First-principles data

PBEsol predicts that NiRe5 (P4/mmm) (with the lattice vectors of Mn5Ni) has an average nearest-neighbor distance of 2.390 angstrom and a Re-site bond length averaged over the 12 nearest neighbours of 2.471 angstrom. r²SCAN gives oP10-iron tetraboride (+3% biaxial strain in (001), no Poisson relaxation) an average nearest-neighbor distance of 1.795 angstrom, a shortest B–neighbor distance in the first coordination shell of 1.735 angstrom and a d_max from B to its first coordination shell of 2.170 angstrom. HSE06 predicts that Sc2CaTe4 (I422) (with the lattice vectors of CaAl2Te4) has an average nearest-neighbor distance of 2.850 angstrom and a Sc-site bond length averaged over the 4 nearest neighbours of 2.760 angstrom. PBEsol gives CuAu-type PtNi (+2.4% biaxial strain in (100), no Poisson relaxation) an average nearest-neighbor distance of 2.651 angstrom, a shortest Ni–neighbor distance in the first coordination shell of 2.651 angstrom and a d_max from Ni to its first coordination shell of 2.744 angstrom.